First-principles data

formula  case  theory  remark  result
clean GaN(10-10)  surface N atom (bonded to 3 Ga, and to W of the adsorbate; 0.1 Å above the adsorbate-free surface's top heavy atom) beside intact adsorbed WF6, coverage 1.01 per nm²  r²SCAN ΔSCF on r²SCAN+rVV10 geometries  its lab check passed, but had no case like this; partly dissociated, with a bond stretched by over 18%  core-level N 1s binding energy (from the vacuum level of the adsorbate-free surface, calibrated to one measured line) 402.64 eV; core-level N 1s binding-energy shift (relative to the substrate's own line) 0.85 eV; initial-state part of the N 1s shift (relative to the substrate's own line) 0.64 eV; final-state (screening) part of the N 1s shift (relative to the substrate's own line) 0.21 eV
a-HfO2-coated a-In3GaZn2O8  added N atom (bonded to 1 H at 1.01 Å, 1 Ga at 1.87 Å, 1 Zn at 1.91 Å and 1 Hf at 2.17 Å; 0.6 Å into the amorphous In3GaZn2O8 from the interface) at N on O's site with added H (charge 0; 0.9 Å into the amorphous In3GaZn2O8 from the interface) in a stack  r²SCAN ΔSCF on HSE06 geometries  atoms' shifts narrowly missed their lab check; one small model of the interface  core-level N 1s binding energy (from the valence band maximum of amorphous In3GaZn2O8, calibrated to one measured line) 395.42 eV
clean β-Si3N4(0001) surface  surface N atom (bonded to H and 2 Si; 0.3 Å below the adsorbate-free surface's top heavy atom) beside reacted AsH3 (split into AsH (on N and Si), H (on Si) and H (on N)), coverage 0.67 per nm²  HSE06 ΔSCF on r²SCAN+rVV10 geometries  its lab check passed, but had no case like this; the surface is metastable, as it has a lower form; other products may be lower  core-level N 1s binding energy (from the vacuum level of the adsorbate-free surface, calibrated to one measured line) 403.59 eV; core-level N 1s binding-energy shift (relative to the substrate's own line) 0.93 eV
Al2O3 on Ge(001)  added N atom (bonded to 3 Ge at 1.91 to 1.92 Å; 1.2 Å into the Ge from the interface) at a Ge dangling bond (backed by three Ge) with N in place of the Ge (charge -1; spin moment 1 μB; 1.2 Å into the Ge from the interface) in a stack  HSE06 ΔSCF  atoms' shifts narrowly missed their lab check; one small model of the interface; the mean of any spin-split line  core-level N 1s binding energy (from the valence band maximum of Ge, calibrated to one measured line) 396.54 eV